r2SCAN + spin-orbit coupling predicts that hole-type charge carriers in SrO2 in C2/c has a Seebeck coefficient at 900 K and a carrier concentration of 1e+18 cm⁻³ of 903 uV/K, a Seebeck coefficient at 900 K and a carrier concentration of 1e+19 cm⁻³ of 705 uV/K, a Seebeck coefficient at 900 K and a carrier concentration of 1e+20 cm⁻³ of 506 uV/K and a Seebeck coefficient at 900 K and a carrier concentration of 1e+21 cm⁻³ of 308 uV/K.